Simulation summary

When the reaction SiHCH3* → SiCH3* + H* on Si-terminated Mo5Si3(110) is calculated with harmonic transition-state theory on RPBE//rev-vdW-DF2, the log10 of the forward rate constant in s⁻¹ at 200 °C is 11.5, the log10 of the forward rate constant in s⁻¹ at 300 °C is 11.7, the log10 of the forward rate constant in s⁻¹ at 400 °C is 11.9 and the base-10 logarithm of the per-site reverse rate constant in s⁻¹ at 300 °C and unit coverages is 8.5.